Computed values

Task: estimate the LC-ωPBE result for AlGaIn2P3Sb (Cm).
Answer: calculated smallest direct gap 5.212 eV